{"formula": "TiVO4 (titanium vanadium oxide)", "sg": "No. 3", "xc": "RPBE", "remark": "doubtful: it includes the strain energy of another functional's geometry", "formation enthalpy [eV/atom]": -2.62}
{"formula": "V-Ni-Pb compound VNi2Pb", "sg": "No. 225", "xc": "PET-OMat-S (machine-learned potential)", "remark": "without LO-TO splitting", "ω_max(Γ) [cm^-1]": 169}
{"formula": "CoZnSiO4", "sg": "Imma", "case": "-2% biaxial strain in the (100) plane", "xc": "PET-OMat-S (machine-learned potential)", "E_strain [meV atom⁻¹]": 9.003, "⟨σ∥⟩ (tension positive) [GPa]": -7.130}
{"formula": "TiZrN2O", "sg": "No. 9", "case": "-3% (001) biaxial strain, out-of-plane dimension fixed", "xc": "PBE", "me* [m_0]": 1.03}
{"formula": "TaRuO4 (tantalum ruthenium oxide)", "sg": "No. 14", "case": "+3.6% uniaxial deformation along [001], cell otherwise fixed", "xc": "PBEsol", "remark": "doubtful", "density of electronic states g(E) within roughly 0.4 eV on either side of the Fermi level [states/eV per atom]": 0.519, "spin polarisation in the vicinity of the Fermi level [%]": -44.16, "E_strain [meV atom⁻¹]": 15.96}
{"formula": "Ba2TiSnO6 (barium titanium tin oxide)", "sg": "No. 123", "case": "-3% (001) biaxial strain, out-of-plane dimension fixed", "xc": "SevenNet-l3i5 (machine-learned potential)", "E_strain [meV atom⁻¹]": 31.52, "⟨σ∥⟩ (tension positive) [GPa]": -13.16}
{"formula": "Pb3CdSeTe3", "sg": "Amm2", "case": "+1.2% shear strain between [010] and [100]", "xc": "GLLB-SC", "calculated energy band gap [eV]": 0.77}
{"formula": "ordered In0.5Ga0.5P", "sg": "No. 115", "case": "at the lattice parameters of InGaAs2", "xc": "HSE06", "calculated smallest direct gap [eV]": 1.060, "experiment": "unstrained In0.5Ga0.5P (alloy, F-43m): band gap 1.98 eV"}
{"formula": "Co-Ag-Al compound CoAgAl", "sg": "No. 107", "xc": "MACE-MPA-0 (machine-learned potential)", "elastic modulus C44 [GPa]": 67.45, "ν_VRH": 0.312, "vL (polycrystal) [km/s]": 4.949, "isotropic aggregate VS [km/s]": 2.588, "θD^el [K]": 357.2}
{"formula": "Ag-Cu-Sn compound Ag3Cu3Sn2", "sg": "No. 187", "xc": "r²SCAN+rVV10", "density of electronic states g(E) within roughly 0.2 eV on either side of the Fermi level [states/eV per atom]": 0.253}
{"formula": "NbSiCSn", "sg": "No. 25", "xc": "rev-vdW-DF2", "density [g/cm3]": 6.161, "mean nearest-neighbour (NN) spacing [Å]": 2.142, "lattice parameter along the a axis [Å]": 2.994, "unit-cell parameter b [Å]": 3.095, "lattice parameter c [Å]": 7.321, "⟨dNN⟩ (Nb site, 6-fold coordination) [Å]": 2.868}
{"formula": "CaCdO2 (calcium cadmium oxide)", "sg": "No. 123", "case": "(001) plane strained biaxially by +3.6%", "xc": "PBE", "remark": "without LO-TO splitting", "ω_max(Γ) [cm^-1]": 410}
{"formula": "ordered W0.5Mo0.5N", "sg": "No. 164", "case": "(10-10) plane strained biaxially by +1%", "xc": "PBEsol", "density of electronic states g(E) within roughly 0.2 eV on either side of the Fermi level [states/eV per atom]": 0.446, "average vF [10⁵ m/s]": 7.303, "E_strain [meV atom⁻¹]": 4.630, "⟨σ∥⟩ (tension positive) [GPa]": 7.670}
{"formula": "ordered CoGe0.25Si0.75", "sg": "No. 146", "case": "under an applied pressure of 12 GPa", "xc": "PET-OMAD-S+D3(BJ) (machine-learned potential)", "volume per atom [Å³ per atom]": 10.1}
{"formula": "ordered Hf0.5Zr0.5O2", "sg": "No. 115", "case": "ε_[001] = +1.6%, uniaxial", "xc": "SevenNet-0 (machine-learned potential)", "volume per atom [Å³ per atom]": 11.6}
{"formula": "ZrHf2GeO8", "sg": "No. 25", "xc": "PET-OMat-S (machine-learned potential)", "volume per atom [Å³ per atom]": 11.2}